Simulation summary

compound; space group; method; result
Pd4CuZn8; Pmm2; r2SCAN meta-GGA; product of resistivity and electron mean free path along the least favourable axis 17.5 ×10⁻¹⁶ Ω m²
BaSe2S; Cc; r2SCAN+rVV10; "hole band mass in a direction inclined at 11° to [100] 0.53 m0; m*h,b 0.88 m0; hole effective mass at 11° from the normal to the ab plane 2.3 m0"
C12H10Cl2N2O6; P-1; r2SCAN + spin-orbit coupling; "spin-splitting energy ΔE (VB) 0.00 meV; spin-splitting parameter α of the valence band 0.00 eV Å; spin splitting of the conduction band 0.00 meV; CB spin-splitting coefficient α 0.00 eV Å"
Ru2ZnSi; Cmcm; r2SCAN meta-GGA; "average QTAIM charge of Ru -0.56 e; average QTAIM charge of Zn 0.43 e; average QTAIM charge of Si 0.70 e"